Task: estimate the r2SCAN meta-GGA result for an O vacancy with 2 Al in place of Zr and Hf beside it near the interface of orthorhombic Hf0.5Zr0.5O2(100) on amorphous SiO2 (0.7 Å into the orthorhombic Hf0.5Zr0.5O2 from interface 1) (remark: one site in one model; shallow levels aren't counted).
Answer: stable charge across the gap of orthorhombic Hf0.5Zr0.5O2 0.00 e